Task: estimate the GW (G0W0 from r2SCAN) result for C$_{14}$H$_{24}$Si$_{2}$ (#12).
Answer: computed electronic band gap 7.47 eV